Simulation summary

Formula	Space group	Method	Electron density-of-states effective mass [m0]	Effective DOS Nc (T = 300 K) [cm⁻³]	Energy offset of the second conduction band from the first [eV]	mh* [m0]	Valence band DOS mass [m0]	Effective density of states at the valence band edge at 300 K [cm⁻³]
C8H13NO7	P-1, triclinic	r2SCAN+rVV10	8.3	6e+20	0.10	8.3	9.9	7.8e+20